Simulation summary

crystal, case, method, mean Bader charge of Ca [e]
wurtzite AlN with Ca on 16.7% of the cation sites and Ti on 16.7% of the cation sites, "(0001) film at -2% biaxial strain, one quasi-random Al32Ca8Ti8N48 cell", r2SCAN+rVV10, 1.43